DFT results

We ran r²SCAN+rVV10 on TlCrSe2 in R-3m and found that its formation energy per atom is -0.71 eV atom⁻¹.
When BiAgRb2Br6 in No. 225 is calculated with r²SCAN+rVV10, the formation energy per atom is -1.23 eV atom⁻¹.
We ran PBEsol on Cu2LiNaO4 in No. 2 and found that its formation energy per atom is -1.05 eV atom⁻¹.
When Mg3N in P63/mmc is calculated with r2SCAN, the formation energy per atom is -0.47 eV atom⁻¹.
We ran r2SCAN on NbScZn2O6 in No. 146 and found that its formation energy per atom is -2.62 eV atom⁻¹.
We ran vdW-DF3-opt2 on AlNaCs2P2 in No. 72 and found that its formation energy per atom is -0.62 eV atom⁻¹.
When potassium hexatitanate in No. 12 is calculated with r2SCAN, the formation energy per atom is -3.16 eV atom⁻¹.
When Ni2TbH6 in No. 123 is calculated with r2SCAN, the formation energy per atom is -0.28 eV atom⁻¹.
When ReTl2NCl4 in No. 99 is calculated with r2SCAN, the formation energy per atom is -0.86 eV atom⁻¹.
We ran r2SCAN on Th2GeN6Te in No. 148 and found that its formation energy per atom is -0.55 eV atom⁻¹.
We ran r2SCAN on elpasolite LaNaCs2F6 and found that its formation energy per atom is -3.54 eV atom⁻¹.
When OsNb2H2 in No. 139 is calculated with r2SCAN, the formation energy per atom is -0.17 eV atom⁻¹.
When PtPdLi2 in No. 187 is calculated with r²SCAN+rVV10, the formation energy per atom is -0.48 eV atom⁻¹.
We ran r2SCAN on AlCu2Sr in No. 166 and found that its formation energy per atom is -0.26 eV atom⁻¹.
We ran HSE06 on ScKO2 in No. 166 and found that its formation energy per atom is -2.86 eV atom⁻¹.
We ran PBEsol on Sn3Ba in No. 194 and found that its formation energy per atom is -0.53 eV atom⁻¹. When Sn3Ba (P63/mmc) is measured, the formation enthalpy is -189 kJ/mol, or -0.49 eV/atom (relative to gray tin).
We ran r²SCAN+rVV10 on Zr2PbTl2S4 in No. 164 and found that its formation energy per atom is -1.18 eV atom⁻¹.
We ran r2SCAN on W4PrNa5O16 in No. 88 (spin-restricted) and found that its formation energy per atom is -2.49 eV atom⁻¹.
When RhLu2Cl2 in No. 164 is calculated with r²SCAN+rVV10, the formation energy per atom is -1.68 eV atom⁻¹.
When HoPb2SbO6 in No. 148 (spin-restricted) is calculated with r2SCAN, the formation energy per atom is -2.08 eV atom⁻¹.
When cubic SrRbCl3 is calculated with rev-vdW-DF2, the formation energy per atom is -2.41 eV atom⁻¹.
When SrPd2Ga in R-3m is calculated with PBEsol, the formation energy per atom is -0.69 eV atom⁻¹.
We ran r²SCAN+D4 on MoAs2Te2 in P3m1 and found that its formation energy per atom is -0.18 eV atom⁻¹.
When AlCuSc2 in No. 225 is calculated with r2SCAN, the formation energy per atom is -0.35 eV atom⁻¹.
When Nb3SBr7 in No. 156 is calculated with r²SCAN+rVV10, the formation energy per atom is -1.20 eV atom⁻¹.
When BiHg2BeF7 in Pc is calculated with HSE06, the formation energy per atom is -2.25 eV atom⁻¹.
We ran r²SCAN+rVV10 on NH4AgMoS4 in No. 82 and found that its formation energy per atom is -0.42 eV atom⁻¹.
When RbMo2SbO8 in P2/c is calculated with r²SCAN+rVV10, the formation energy per atom is -2.03 eV atom⁻¹.
When NbP5O15 in No. 5 is calculated with r2SCAN, the formation energy per atom is -2.28 eV atom⁻¹.
When chalcopyrite BeCN2 in I-42d is calculated with rev-vdW-DF2, the formation energy per atom is -0.53 eV atom⁻¹.
When CaKH3 in No. 221 is calculated with r2SCAN, the formation energy per atom is -0.48 eV atom⁻¹.
We ran r²SCAN+rVV10 on AuHgRbSe2 in No. 67 and found that its formation energy per atom is -0.59 eV atom⁻¹.